First-principles data

r2SCAN meta-GGA gives UPu₂S₅ (Pnma) a per-atom electron population of the occupied U(6d) states of 2.4, a per-atom electron population of the occupied U(5f) states of 2.8, an occupied U 5f band center relative to the Fermi level of -1.32 eV, a per-atom electron population of the occupied Pu(6d) states of 2.0, a per-atom electron population of the occupied Pu(5f) states of 5.3 and an occupied Pu 5f band center relative to the Fermi level of -1.22 eV.
r2SCAN meta-GGA predicts that TiTaMoCo (F4̄3m) has a per-atom electron population of the occupied Ti(3d) states of 2.8, an occupied Ti 3d band center relative to the Fermi level of -2.01 eV, a per-atom electron population of the occupied Ta(5d) states of 4.0, an occupied Ta 5d band center relative to the Fermi level of -2.55 eV, a per-atom electron population of the occupied Mo(4d) states of 5.6 and an occupied Mo 4d band center relative to the Fermi level of -2.12 eV.
r2SCAN meta-GGA predicts that Cs₄Mo₅O₁₅(P₂O₇) (C222₁) has a per-atom electron population of the occupied Cs(5p) states of 6.0, a normalized first moment of the occupied Cs 5p projected density of states about the VBM of -5.53 eV, a per-atom electron population of the occupied Mo(4d) states of 3.4, a normalized first moment of the occupied Mo 4d projected density of states about the VBM of -3.56 eV, a per-atom electron population of the occupied P(3p) states of 1.1 and a normalized first moment of the occupied P 3p projected density of states about the VBM of -5.12 eV.
r2SCAN meta-GGA predicts that AgP₂O₆ (Cmcm) has a per-atom electron population of the occupied Ag(4d) states of 9.4, a normalized first moment of the occupied Ag 4d projected density of states about the VBM of -2.43 eV, a per-atom electron population of the occupied P(3p) states of 1.1, a normalized first moment of the occupied P 3p projected density of states about the VBM of -6.28 eV, a per-atom electron population of the occupied O(2p) states of 5.0 and a normalized first moment of the occupied O 2p projected density of states about the VBM of -3.58 eV.
r2SCAN+rVV10 predicts that C₁₁H₁₃N₅ (C2/c) has a per-atom electron population of the occupied C(2p) states of 2.7, a normalized first moment of the occupied C 2p projected density of states about the VBM of -5.71 eV, a per-atom electron population of the occupied H(1s) states of 0.7, a normalized first moment of the occupied H 1s projected density of states about the VBM of -6.33 eV, a per-atom electron population of the occupied N(2p) states of 3.7 and a normalized first moment of the occupied N 2p projected density of states about the VBM of -4.26 eV.
r2SCAN meta-GGA predicts that HfRhPdCu (F4̄3m) has a per-atom electron population of the occupied Hf(5d) states of 2.8, an occupied Hf 5d band center relative to the Fermi level of -3.52 eV, a per-atom electron population of the occupied Rh(4d) states of 8.4, an occupied Rh 4d band center relative to the Fermi level of -2.96 eV, a per-atom electron population of the occupied Pd(4d) states of 9.2 and an occupied Pd 4d band center relative to the Fermi level of -4.22 eV.
r2SCAN+rVV10 gives Ca4Bi2Te (I-42d) a per-atom electron population of the occupied Bi(6s) states of 1.8, a normalized first moment of the occupied Bi 6s projected density of states about the VBM of -10.14 eV, a per-atom electron population of the occupied Bi(6p) states of 5.0, a normalized first moment of the occupied Bi 6p projected density of states about the VBM of -1.51 eV, a per-atom electron population of the occupied Te(5s) states of 1.9 and a normalized first moment of the occupied Te 5s projected density of states about the VBM of -11.42 eV.
r2SCAN meta-GGA gives Sc₄CoCu₂Zn (R3̄m) a per-atom electron population of the occupied Zn(3d) states of 9.9 and an occupied Zn 3d band center relative to the Fermi level of -7.29 eV.
r2SCAN meta-GGA predicts that La₂Co₂Al (Cmmm) has a per-atom electron population of the occupied Al(3p) states of 2.1 and an occupied Al 3p band center relative to the Fermi level of -1.58 eV.
r2SCAN meta-GGA gives Nb₂BN (Cmcm) a per-atom electron population of the occupied Nb(4d) states of 3.8, an occupied Nb 4d band center relative to the Fermi level of -3.47 eV, a per-atom electron population of the occupied B(2p) states of 2.4, an occupied B 2p band center relative to the Fermi level of -4.44 eV, a per-atom electron population of the occupied N(2p) states of 4.1 and an occupied N 2p band center relative to the Fermi level of -5.65 eV.
r2SCAN meta-GGA predicts that YSc₂Ni (Pnma) has a per-atom electron population of the occupied Y(4d) states of 2.3, an occupied Y 4d band center relative to the Fermi level of -1.39 eV, a per-atom electron population of the occupied Sc(3d) states of 1.8, an occupied Sc 3d band center relative to the Fermi level of -1.20 eV, a per-atom electron population of the occupied Ni(3d) states of 8.9 and an occupied Ni 3d band center relative to the Fermi level of -2.18 eV.
r2SCAN meta-GGA gives Ca₂MgNi₄Sb₃ (P4̄m2) a per-atom electron population of the occupied Ni(3d) states of 9.1, an occupied Ni 3d band center relative to the Fermi level of -1.75 eV, a per-atom electron population of the occupied Sb(5s) states of 1.7, an occupied Sb 5s band center relative to the Fermi level of -10.19 eV, a per-atom electron population of the occupied Sb(5p) states of 4.2 and an occupied Sb 5p band center relative to the Fermi level of -3.68 eV.